Computed values

Task: estimate the ωB97M-V//ωB97X-D3(BJ) result for the gas-phase dissociative ionization e⁻ + SnMe3(vinyl) → SnMe2(vinyl) + CH3⁺ + 2 e⁻ (remark: not checked against measurements).
Answer: reaction threshold energy from thermochemistry at 0 K 12.70 eV

Task: estimate the r²SCAN result for an unsaturated Si bond with three Si back-bonds near the SiO₂/Si₀.₇₅Ge₀.₂₅(001) interface, Si₀.₇₅Ge₀.₂₅ being strained to Si (0.8 Å into the Si0.75Ge0.25 from interface 2, total charge -1, reaction: Si-H → H in one of that atom's back bonds) (remark: one path at one site in one model; a carrier stays in the bands, so the reacting atoms have another charge; only H's modes are counted; the same calculation in HSE06 missed its lab check).
Answer: ZPE(TS) − ZPE(initial state), H isotope -0.059 eV, zero-point vibrational energy (ZPVE) correction to the forward barrier height, deuterium case -0.041 eV, zero-point vibrational energy correction to the reverse activation barrier, ordinary hydrogen (¹H) -0.033 eV, change in reverse barrier height due to zero-point energy, D case -0.023 eV, change in reaction energy due to zero-point energy, for hydrogen -0.026 eV and reaction ZPE change, products minus reactants, with D -0.018 eV

Q: What does transition-state theory on r²SCAN-D4//PBE0-D3(BJ) give for the gas-phase reaction WO2(OiPr)2 → WO2(OH)(OiPr) + propene (remark: not checked against measurements)?
A: The log10 k_uni (s⁻¹) in the high-pressure limit at 200 °C is -7.9, the log10 k_uni (s⁻¹) in the high-pressure limit at 300 °C is -4.0 and the log10 k_uni (s⁻¹) in the high-pressure limit at 400 °C is -1.3.

Q: What does rev-vdW-DF2//r²SCAN+rVV10 give for the reaction N-H* + SiMe(NMe2)3 → N-SiMe(NMe2)2* + HNMe2 (first ligand exchange) on β-phase Si₃N₄(0001) with surface group densities of 6.0 nm⁻² (NH₂) and 6.0 nm⁻² (NH) (surface supercell of 1.50 nm²) (remark: r2SCAN+rVV10 missed its lab check on barriers)?
A: The Ea from the adsorbed state is 2.04 eV, the energy of the transition state above the separated reactants is 1.49 eV, the barrier for the back reaction of the adsorbed products is 2.09 eV and the overall reaction barrier, maximum energy rise from any state to a subsequent state, including product desorption is 2.04 eV.

Task: estimate the r²SCAN result for the carbon-titanium pair (C_O–Ti_Ga) in beta-gallium oxide (global-minimum configuration found for each charge state) (remark: not checked against measurements).
Answer: lowest eigenvalue of the elastic dipole tensor in charge state +1, with the Fermi level at the VBM (positive for lattice expansion) -3.9 eV, P2 (principal elastic dipole components ordered P1 ≤ P2 ≤ P3, positive = expansive), q = +1, EF = E_VBM 9.1 eV and maximum principal elastic dipole, charge +1, EF − E_VBM = 0 (positive for expansion) 11.3 eV

Q: What does transition-state theory on ωB97M-V//r²SCAN+rVV10 give for the reaction Hf(NO3)4 → Hf(NO3)3* + NO3* on a-Al₂O₃ with an OH site density of 7.2 sites/nm² (at a gas pressure of 10 Pa, in a 1.11 nm² simulation cell) (remark: r2SCAN+rVV10 missed its lab check on sticking probabilities; a lower path may exist; includes a surface proton's move; one patch of a glass that a learned potential made; other bonds change too; the slab has a lower form; with estimated vibrations)?
A: The log10 of the rate constant from the adsorbed state in s⁻¹ at 250 °C is -4.0.

Q: What does transition-state theory on r²SCAN+rVV10 give for MoCl5 adsorbed on a full inhibitor layer of pyrrole (bound by pyrrole → C4H4N* + ½ H2; 4.6 per nm²) on clean Mo(110) (supercell area of 1.54 nm²) (remark: not checked against measurements; each molecule is taken to wait as the bound ion; the adsorbed precursor is ionized, so this holds only at about one per cell; with estimated vibrations)?
A: The Arrhenius activation energy for molecular desorption (400 °C) is 2.16 eV, the log10 of the desorption prefactor of the molecularly adsorbed species in s⁻¹ at 400 °C is 16.8, the common logarithm of k_des in s⁻¹ for the molecularly adsorbed species leaving intact at 250 °C is -4.0, the common logarithm of k_des in s⁻¹ for the molecularly adsorbed species leaving intact at 400 °C is 0.6 and the common logarithm of k_des in s⁻¹ for the molecularly adsorbed species leaving intact at 550 °C is 3.6.

Task: estimate the PBE0-D3(BJ)/SMD//B3LYP-D4 result for the aqueous cleavage of the Si-O bond of Si(OH)-O at a corner of the prism Si6O9, on the edge between its two triangles, whose other corners bear H (a cluster model of SiO2) by HF (plus 3 explicit H2O, etchant conc. 1 M, proceeding associatively) (remark: this method missed its lab check).
Answer: Gibbs energy of activation at 25 °C taken as the largest increase from the reactants or any preceding minimum 66.4 kJ/mol and log10 k (Eyring, per bond, k in s⁻¹, 25 °C, 1 M etchant) 1.2

Q: What does r²SCAN+rVV10 give for one He atom in amorphous porous organosilicate (SiCOH) with a 2:3 molar ratio of methyl groups to silicon (Si₂₇C₁₈O₄₅H₅₄ structural model) (at one supercell's bottleneck, with a closest He–H contact of 2.63 Å and its centre 2.55 Å from the nearest atom of the empty host) (remark: the glass is a bond-switching model)?
A: The length of the jump through the saddle point is 5.9 angstrom, the greatest start-to-end displacement of an atom of the glass matrix in the activated hop is 0.0 angstrom, the single-hop migration barrier from the shallower site (coarser settings) is 0.01 eV and the diffusion barrier of that individual hop from its more stable site, with coarser settings is 0.02 eV.

Task: estimate the r²SCAN with a full core hole result for an O atom (neighbours Zn at 2.00 Å (which has 4 O), In at 2.10 Å (5 O), In at 2.16 Å (6 O), In at 2.53 Å (6 O)) in amorphous indium gallium zinc oxide with an atomic ratio of In:Ga:Zn = 3:1:1 (pristine structure from quench run 4, 1 eV line broadening, absolute energy scale set by the measured peak of ZnO) (remark: such values missed their lab check; a learned potential made the glass).
Answer: onset energy of the oxygen K-edge NEXAFS spectrum at the 0.25 Mb level 531.49 eV, absorption-weighted mean photon energy ⟨E⟩ at the O K edge from 528 to 548 eV 538.16 eV, O K-edge NEXAFS peak position (1st of 3) 533.7 eV, E_peak (O K-edge XAS, 2nd of 3 peaks) 536.4 eV and oxygen K-edge NEXAFS peak position (3rd peak out of 3) 541.2 eV

Q: What does r²SCAN+rVV10 give for initially bare anatase TiO2(101), after replacing 3.4 O per nm² by S (cell area 1.16 nm²) (remark: from a provisional projection)?
A: The mean ICOHP per S–Ti bond, added S with 2 Ti neighbours is -4.30 eV and the mean sulfur–titanium bond order (ICOBI) for added sulfur bound to 2 Ti is 1.03.

Task: estimate the ωB97M-V with measured sublimation enthalpies and rev-vdW-DF2's formation energy of the solid result for the reaction Ni(tmeda)Cl2(g) + 2 SiH2I2(g) → NiSi(s) + tmeda(g) + SiCl2(g) + 2 H2(g) + 2 I2(g) (tmeda: tetramethylethylenediamine) (remark: this method missed its lab check).
Answer: ΔHr at 298 K 2.77 eV